Computed values

crystal, system, theory, result
uncharged aqueous species [TaF2(OH)3(H2O)], "six-coordinate, distorted octahedral, singlet spin state", B3LYP-D4/C-PCM with no outer waters, shortest bond length from Ta to F 1.953 Å; longest bond length from Ta to F 1.964 Å; shortest bond length from Ta to hydroxide 1.879 Å; longest bond length from Ta to hydroxide 1.946 Å; bond length from Ta to water 2.281 Å
uncharged aqueous species [TaF5(H2O)2], "capped octahedral, singlet", B3LYP-D4/C-PCM with no outer waters, shortest bond length from Ta to F 1.920 Å; longest bond length from Ta to F 1.946 Å; shortest bond length from Ta to water 2.252 Å; longest bond length from Ta to water 2.257 Å
[TaF7]2- (solvent: water), "capped trigonal prismatic, singlet", B3LYP-D4/C-PCM with no outer waters, shortest bond length from Ta to F 1.975 Å; longest bond length from Ta to F 2.005 Å